Calculated properties

Crystal, Space group, Theory, Result
Rh3PbBiS2, R-3m, DFT (PBEsol), "ħω_p (minimum over directions) 2.37 eV; largest principal plasma frequency 2.72 eV; root-mean-square band velocity at EF 2.40 10⁵ m/s; ρλ figure of merit 19.9 10⁻¹⁶ Ω m²; ρλ along the best axis 18.2 10⁻¹⁶ Ω m²; resistivity × electron MFP, worst axis 24.4 10⁻¹⁶ Ω m²"
CaNi₂As₂, "I4/mmm, #139", DFT (PBE), "ħω_p (minimum over directions) 4.15 eV; largest principal plasma frequency 5.67 eV; root-mean-square band velocity at EF 5.41 10⁵ m/s; ρλ figure of merit 12.4 10⁻¹⁶ Ω m²; ρλ along the best axis 9.4 10⁻¹⁶ Ω m²; resistivity × electron MFP, worst axis 14.6 10⁻¹⁶ Ω m²"
L12 FeNi3, Pm-3m, DFT (PBE), "ħω_p (minimum over directions) 5.96 eV; largest principal plasma frequency 5.96 eV; root-mean-square band velocity at EF 4.22 10⁵ m/s; ρλ figure of merit 8.3 10⁻¹⁶ Ω m²; ρλ along the best axis 8.3 10⁻¹⁶ Ω m²; resistivity × electron MFP, worst axis 8.3 10⁻¹⁶ Ω m²"
Rh₃InPb₂, "P6̄m2, #187", DFT (PBEsol), "ħω_p (minimum over directions) 2.37 eV; largest principal plasma frequency 6.53 eV; root-mean-square band velocity at EF 5.00 10⁵ m/s; ρλ figure of merit 15.6 10⁻¹⁶ Ω m²; ρλ along the best axis 6.7 10⁻¹⁶ Ω m²; resistivity × electron MFP, worst axis 46.5 10⁻¹⁶ Ω m²"
Rb₂Au₂Cd, "Immm, #71", r2SCAN meta-GGA, "ħω_p (minimum over directions) 2.82 eV; largest principal plasma frequency 5.65 eV; root-mean-square band velocity at EF 8.52 10⁵ m/s; ρλ figure of merit 19.7 10⁻¹⁶ Ω m²; ρλ along the best axis 15.2 10⁻¹⁶ Ω m²; resistivity × electron MFP, worst axis 43.6 10⁻¹⁶ Ω m²"
Ba₄CdSn₆, "P6̄m2, #187", r2SCAN+rVV10, "ħω_p (minimum over directions) 0.77 eV; max. plasma freq. 2.67 eV; root-mean-square band velocity at EF 3.29 10⁵ m/s; ρλ figure of merit 64.0 10⁻¹⁶ Ω m²; ρλ along the best axis 26.0 10⁻¹⁶ Ω m²; resistivity × electron MFP, worst axis 239.6 10⁻¹⁶ Ω m²"
Ti₂NbSi, "I4̄, #82", DFT (PBEsol), "ħω_p (minimum over directions) 1.20 eV; largest principal plasma frequency 1.38 eV; root-mean-square band velocity at EF 1.21 10⁵ m/s; ρλ figure of merit 42.7 10⁻¹⁶ Ω m²; ρλ along the best axis 33.6 10⁻¹⁶ Ω m²; resistivity × electron MFP, worst axis 49.3 10⁻¹⁶ Ω m²"
CrB-type titanium monoboride, -, r2SCAN meta-GGA, "ħω_p (minimum over directions) 3.40 eV; largest principal plasma frequency 6.37 eV; root-mean-square band velocity at EF 4.42 10⁵ m/s; ρλ figure of merit 10.0 10⁻¹⁶ Ω m²; ρλ along the best axis 5.5 10⁻¹⁶ Ω m²; resistivity × electron MFP, worst axis 19.2 10⁻¹⁶ Ω m²"